Computed values

Task: estimate the DFT (r2SCAN) result for Ca3Al3SbSi2O14 in P321 (at 600 K).
Answer: lattice thermal conductivity κ_L of an individual 100 nm crystallite along the a axis 1.5 W m-1 K-1, lattice thermal conductivity κ_L of an individual 100 nm crystallite along the b axis 1.5 W m-1 K-1 and intragranular κ_lat along the c axis (grain size 100 nm) 1.6 W m-1 K-1

Q: What does DFT (r2SCAN) give for GeNb2O6 in Cc, monoclinic (at 600 K)?
A: The lattice thermal conductivity κ_L of an individual 100 nm crystallite along the a axis is 1.8 W m-1 K-1, the lattice thermal conductivity κ_L of an individual 100 nm crystallite along the b axis is 2.1 W m-1 K-1 and the intragranular κ_lat along the c axis (grain size 100 nm) is 2.7 W m-1 K-1.

Q: What does DFT (r2SCAN) give for RuAl2 intermetallic in I4/mmm, tetragonal (at 600 K)?
A: The lattice thermal conductivity κ_L of an individual 100 nm crystallite along the a axis is 8.6 W m-1 K-1, the lattice thermal conductivity κ_L of an individual 100 nm crystallite along the b axis is 8.6 W m-1 K-1 and the intragranular κ_lat along the c axis (grain size 100 nm) is 8.8 W m-1 K-1.

Task: estimate the DFT (r2SCAN) result for Ag2Cu2TeO6 in C2/m, monoclinic (at 600 K).
Answer: lattice thermal conductivity κ_L of an individual 100 nm crystallite along the a axis 1.8 W m-1 K-1, lattice thermal conductivity κ_L of an individual 100 nm crystallite along the b axis 3.2 W m-1 K-1 and intragranular κ_lat along the c axis (grain size 100 nm) 2.4 W m-1 K-1

Task: estimate the r2SCAN+U result for MgCrF6 in R-3 (at 600 K).
Answer: lattice thermal conductivity κ_L of an individual 100 nm crystallite along the a axis 2.7 W m-1 K-1, lattice thermal conductivity κ_L of an individual 100 nm crystallite along the b axis 2.7 W m-1 K-1 and intragranular κ_lat along the c axis (grain size 100 nm) 3.5 W m-1 K-1

Q: What does r2SCAN+rVV10 give for ordered CdTe0.75S0.25 in Pmn21, orthorhombic (at 300 K)?
A: The lattice thermal conductivity κ_L of an individual 100 nm crystallite along the a axis is 1.4 W m-1 K-1, the lattice thermal conductivity κ_L of an individual 100 nm crystallite along the b axis is 1.3 W m-1 K-1 and the intragranular κ_lat along the c axis (grain size 100 nm) is 1.5 W m-1 K-1.

Task: estimate the r2SCAN+rVV10 result for ordered PtSe0.5S1.5 in C2/m, monoclinic (at 600 K).
Answer: lattice thermal conductivity κ_L of an individual 100 nm crystallite along the a axis 8.3 W m-1 K-1, lattice thermal conductivity κ_L of an individual 100 nm crystallite along the b axis 24 W m-1 K-1 and intragranular κ_lat along the c axis (grain size 100 nm) 18 W m-1 K-1

Task: estimate the DFT (r2SCAN) result for Be2SnSiP4 in I-4 (at 600 K).
Answer: lattice thermal conductivity κ_L of an individual 100 nm crystallite along the a axis 8.1 W m-1 K-1, lattice thermal conductivity κ_L of an individual 100 nm crystallite along the b axis 8.1 W m-1 K-1 and intragranular κ_lat along the c axis (grain size 100 nm) 6.2 W m-1 K-1